3C-silicon carbide in F-43m, Ag at the Si position, 3C polytype, charge +1, spin 1, about C3v symmetry, nucleus: Ag with 4 C at 2.13 to 2.14 Å, part of the defect, 2.13 Å from the atom with the most spin by PBEsol on HSE06 geometries (remark: transition-metal guests' couplings missed their lab check; the orbital term is left out, and may be large) => axial ¹⁰⁷Ag hyperfine coupling b (A∥ = a + 2b) 9.75 MHz